First-principles data

GaScTeO<sub>6</sub> [P4<sub>2</sub>nm]
functional: r2SCAN+rVV10, averaged at 300 K
mean hole mass: 1.81 mₑ

Zn2Zr7N10 [C2/m], interstitial He
functional: r2SCAN meta-GGA
binding energy of one added He atom: -0.43 eV
volume that one added He atom takes up: 0.0 Å³
change of the cell's net moment with one He atom added: 0.00 μB

TcTi<sub>7</sub>La<sub>8</sub>Sb<sub>8</sub>O<sub>48</sub> [P312]
functional: r2SCAN meta-GGA
calculated band gap: 1.9 eV

NiCa<sub>2</sub>Si<sub>2</sub>(20-1) [C2/m], treated as non-magnetic
functional: r2SCAN meta-GGA
work function: 2.3 eV

MgIn4Sn [P-6m2]
functional: r2SCAN+rVV10
calculated band gap: 0.0 eV

Sc<sub>2</sub>Te<sub>3</sub> [R-3m]
functional: r2SCANh
net moment: 0.0 μB/atom

AlTi<sub>5</sub>Sb<sub>3</sub> [Pnma]
functional: r2SCAN meta-GGA
shear modulus: 53 GPa
Young's modulus: 136 GPa

Sc<sub>2</sub>PdTe<sub>2</sub> [P-3m1]
functional: r2SCAN+rVV10
density: 5.46 g/cm³
energy above competing phases: 438 meV/atom
cohesive energy: 4.43 eV/atom
states at Fermi level: 0.39 per eV per atom